{"formula": "NbCo3P2", "sg": "P21/m", "xc": "r2SCAN+rVV10", "remark": "the magnetic order is undecided", "largest site-resolved magnetic moment [Bohr magnetons]": 1.32, "spontaneous magnetization [T]": 0.27, "magnitude of the spin polarization at the Fermi level [%]": 70, "energetic preference for ferromagnetism over the lowest-lying alternative ordering [meV per magnetic atom]": 2}
{"formula": "hafnium iron silicide Hf4FeSi", "sg": "P4/mcc, no. 124", "xc": "DFT (r2SCAN)", "largest site-resolved magnetic moment [Bohr magnetons]": 2.10, "spontaneous magnetization [T]": 0.09, "magnitude of the spin polarization at the Fermi level [%]": 10, "energetic preference for ferromagnetism over the lowest-lying alternative ordering [meV per magnetic atom]": 33}
{"formula": "Li-Co-Rh compound LiCo2Rh", "sg": "Pm, no. 6", "xc": "DFT (r2SCAN)", "remark": "the magnetic order is undecided", "largest site-resolved magnetic moment [Bohr magnetons]": 2.03, "spontaneous magnetization [T]": 0.98, "magnitude of the spin polarization at the Fermi level [%]": 50, "energetic preference for ferromagnetism over the lowest-lying alternative ordering [meV per magnetic atom]": 0.0}
{"formula": "Ho2Fe2Si2C", "sg": "C2/m", "xc": "DFT (r2SCAN)", "remark": "4f moments left out", "largest site-resolved magnetic moment [Bohr magnetons]": 1.42, "spontaneous magnetization [T]": 0.00, "magnitude of the spin polarization at the Fermi level [%]": 0.00, "energetic preference for ferromagnetism over the lowest-lying alternative ordering [meV per magnetic atom]": -36}
{"formula": "silver iron zirconium oxide Ag2Fe2ZrO5", "sg": "P1, no. 1", "xc": "r2SCAN+U", "largest site-resolved magnetic moment [Bohr magnetons]": 3.90, "spontaneous magnetization [T]": 0.00, "magnitude of the spin polarization at the Fermi level [%]": 2, "energetic preference for ferromagnetism over the lowest-lying alternative ordering [meV per magnetic atom]": -212}
{"formula": "FeAl3", "sg": "P4/mmm", "xc": "DFT (r2SCAN)", "largest site-resolved magnetic moment [Bohr magnetons]": 1.31, "spontaneous magnetization [T]": 0.00, "magnitude of the spin polarization at the Fermi level [%]": 0.00, "energetic preference for ferromagnetism over the lowest-lying alternative ordering [meV per magnetic atom]": -28}
{"formula": "yttrium boride Y7B", "sg": "R-3m, no. 166", "xc": "DFT (r2SCAN)", "largest site-resolved magnetic moment [Bohr magnetons]": 0.52, "spontaneous magnetization [T]": 0.05, "magnitude of the spin polarization at the Fermi level [%]": 29, "energetic preference for ferromagnetism over the lowest-lying alternative ordering [meV per magnetic atom]": 31}
{"formula": "nickel manganese titanium nitride NiMnTi2N4", "sg": "P4/mmm, no. 123", "xc": "DFT (r2SCAN)", "largest site-resolved magnetic moment [Bohr magnetons]": 3.23, "energetic preference for ferromagnetism over the lowest-lying alternative ordering [meV per magnetic atom]": -50}
{"formula": "cobalt palladium telluride CoPd2Te2", "sg": "C2, no. 5", "xc": "DFT (r2SCAN)", "largest site-resolved magnetic moment [Bohr magnetons]": 1.77, "spontaneous magnetization [T]": 0.00, "magnitude of the spin polarization at the Fermi level [%]": 0.00, "energetic preference for ferromagnetism over the lowest-lying alternative ordering [meV per magnetic atom]": -44}
{"formula": "Ca2MoCu", "sg": "Cmcm", "xc": "DFT (r2SCAN)", "largest site-resolved magnetic moment [Bohr magnetons]": 0.07, "spontaneous magnetization [T]": 0.00, "magnitude of the spin polarization at the Fermi level [%]": 1, "energetic preference for ferromagnetism over the lowest-lying alternative ordering [meV per magnetic atom]": 15}
{"formula": "tungsten molybdenum oxide WMo2O7", "sg": "P21, no. 4", "xc": "r2SCAN+rVV10", "remark": "the magnetic order is undecided", "largest site-resolved magnetic moment [Bohr magnetons]": 0.16, "spontaneous magnetization [T]": 0.00, "magnitude of the spin polarization at the Fermi level [%]": 0.00, "energetic preference for ferromagnetism over the lowest-lying alternative ordering [meV per magnetic atom]": 0.0}
{"formula": "strontium hafnium cobalt phosphide SrHf2CoP4", "sg": "Cmcm, no. 63", "xc": "DFT (r2SCAN)", "largest site-resolved magnetic moment [Bohr magnetons]": 1.35, "spontaneous magnetization [T]": 0.00, "magnitude of the spin polarization at the Fermi level [%]": 0.00, "energetic preference for ferromagnetism over the lowest-lying alternative ordering [meV per magnetic atom]": -44}
{"formula": "lithium iron technetium oxide LiFe2TcO6", "sg": "P1, no. 1", "xc": "r2SCAN+U", "largest site-resolved magnetic moment [Bohr magnetons]": 3.88, "spontaneous magnetization [T]": 0.23, "energetic preference for ferromagnetism over the lowest-lying alternative ordering [meV per magnetic atom]": -164}
{"formula": "magnesium iron oxide Mg8Fe2O11", "sg": "P-3m1, no. 164", "xc": "DFT (r2SCAN)", "largest site-resolved magnetic moment [Bohr magnetons]": 3.46, "spontaneous magnetization [T]": 0.00, "energetic preference for ferromagnetism over the lowest-lying alternative ordering [meV per magnetic atom]": -356}
{"formula": "La4NiSb5", "sg": "P63/mmc", "xc": "r2SCAN+rVV10", "remark": "the magnetic order is undecided", "largest site-resolved magnetic moment [Bohr magnetons]": 0.35, "spontaneous magnetization [T]": 0.03, "magnitude of the spin polarization at the Fermi level [%]": 7, "energetic preference for ferromagnetism over the lowest-lying alternative ordering [meV per magnetic atom]": 0.0}
{"formula": "magnesium manganese ruthenium nitride Mg2MnRuN4", "sg": "Imma, no. 74", "xc": "DFT (r2SCAN)", "largest site-resolved magnetic moment [Bohr magnetons]": 2.73, "spontaneous magnetization [T]": 0.17, "magnitude of the spin polarization at the Fermi level [%]": 77, "energetic preference for ferromagnetism over the lowest-lying alternative ordering [meV per magnetic atom]": -18}